{"formula": "rubidium tetraphenylborate", "sg": "I4̄2m, no. 121", "case": "conduction-band electrons", "xc": "r2SCAN + SOC", "Seebeck coefficient at 900 K and a carrier concentration of 1e+18 cm⁻³ [μV K⁻¹]": -751, "Seebeck coefficient at 900 K and a carrier concentration of 1e+19 cm⁻³ [μV K⁻¹]": -552, "Seebeck coefficient at 900 K and a carrier concentration of 1e+20 cm⁻³ [μV K⁻¹]": -354, "Seebeck coefficient at 900 K and a carrier concentration of 1e+21 cm⁻³ [μV K⁻¹]": -156}
{"formula": "Lu2Zr2O7", "sg": "C2/m", "case": "electrons", "xc": "HSE06 + SOC", "Seebeck coefficient at 900 K and a carrier concentration of 1e+18 cm⁻³ [μV K⁻¹]": -545, "Seebeck coefficient at 900 K and a carrier concentration of 1e+19 cm⁻³ [μV K⁻¹]": -348, "Seebeck coefficient at 900 K and a carrier concentration of 1e+20 cm⁻³ [μV K⁻¹]": -164}
{"formula": "ordered Hg₀.₅Zn₀.₅S", "sg": "Pmn2₁, no. 31", "case": "conduction-band electrons", "xc": "r2SCAN + SOC", "Seebeck coefficient at 900 K and a carrier concentration of 1e+18 cm⁻³ [μV K⁻¹]": -370, "Seebeck coefficient at 900 K and a carrier concentration of 1e+19 cm⁻³ [μV K⁻¹]": -194, "Seebeck coefficient at 900 K and a carrier concentration of 1e+20 cm⁻³ [μV K⁻¹]": -72}
{"formula": "silver bismuth sulfide", "sg": "R3̄m, no. 166", "case": "p-type conduction", "xc": "HSE06 + SOC", "Seebeck coefficient at 900 K and a carrier concentration of 1e+18 cm⁻³ [μV K⁻¹]": 246, "Seebeck coefficient at 900 K and a carrier concentration of 1e+19 cm⁻³ [μV K⁻¹]": 491, "Seebeck coefficient at 900 K and a carrier concentration of 1e+20 cm⁻³ [μV K⁻¹]": 343, "Seebeck coefficient at 900 K and a carrier concentration of 1e+21 cm⁻³ [μV K⁻¹]": 160}
{"formula": "C11H9CuIN3O", "sg": "P-1", "case": "electrons", "xc": "r2SCAN + SOC", "remark": "The undoped crystal's own electrons and holes change the coefficient by 10 μV/K or more up to 10¹⁸ per cm³ at 900 K, and the second set's often at heavier doping and lower temperature too. Those values hang on the gap, and on giving electrons and holes the same relaxation time. r2SCAN usually makes a gap too narrow. HSE06 gives these bands a gap of 2.62 eV", "Seebeck coefficient at 900 K and a carrier concentration of 1e+18 cm⁻³ [μV K⁻¹]": -712, "Seebeck coefficient at 900 K and a carrier concentration of 1e+19 cm⁻³ [μV K⁻¹]": -528, "Seebeck coefficient at 900 K and a carrier concentration of 1e+20 cm⁻³ [μV K⁻¹]": -330, "Seebeck coefficient at 900 K and a carrier concentration of 1e+21 cm⁻³ [μV K⁻¹]": -126}
{"formula": "ScInF4", "sg": "C2/c", "case": "holes", "xc": "r2SCAN + SOC", "Seebeck coefficient at 900 K and a carrier concentration of 1e+18 cm⁻³ [μV K⁻¹]": 694, "Seebeck coefficient at 900 K and a carrier concentration of 1e+19 cm⁻³ [μV K⁻¹]": 496, "Seebeck coefficient at 900 K and a carrier concentration of 1e+20 cm⁻³ [μV K⁻¹]": 300, "Seebeck coefficient at 900 K and a carrier concentration of 1e+21 cm⁻³ [μV K⁻¹]": 117}
{"formula": "MgCa₂As₂", "sg": "Cmc2₁, no. 36", "case": "conduction-band electrons", "xc": "HSE06 + SOC", "Seebeck coefficient at 900 K and a carrier concentration of 1e+18 cm⁻³ [μV K⁻¹]": -554, "Seebeck coefficient at 900 K and a carrier concentration of 1e+19 cm⁻³ [μV K⁻¹]": -358, "Seebeck coefficient at 900 K and a carrier concentration of 1e+20 cm⁻³ [μV K⁻¹]": -179, "Seebeck coefficient at 900 K and a carrier concentration of 1e+21 cm⁻³ [μV K⁻¹]": -80}
{"formula": "Ag₃Ca₂AsO₆", "sg": "C2/m, no. 12", "case": "p-type conduction", "xc": "HSE06 + SOC", "Seebeck coefficient at 900 K and a carrier concentration of 1e+18 cm⁻³ [μV K⁻¹]": 763, "Seebeck coefficient at 900 K and a carrier concentration of 1e+19 cm⁻³ [μV K⁻¹]": 565, "Seebeck coefficient at 900 K and a carrier concentration of 1e+20 cm⁻³ [μV K⁻¹]": 369, "Seebeck coefficient at 900 K and a carrier concentration of 1e+21 cm⁻³ [μV K⁻¹]": 188}